First-principles data

## amorphous InGaZnO4 quenched at 270 K/ps, interstitial H (charge 0; as H on metal; nearest metals Zn at 1.8 Å, Ga at 2.3 Å, Zn at 2.4 Å, Ga at 2.5 Å and Ga at 3.3 Å)
HSE06 on r²SCAN geometries results
remark: not checked against measurements; a learned potential made the glass; the structure isn't a minimum in HSE06; this form is never the stable one in HSE06
RMS field spread σB of the whole In, Ga and H EPR hyperfine pattern about its center of gravity: 19.2 mT
rms width of the whole ESR spectrum from In, Ga and H hyperfine coupling with the dominant nucleus omitted: 3.8 mT
PR_spin (fraction of cell, ≈170 atoms): 0.029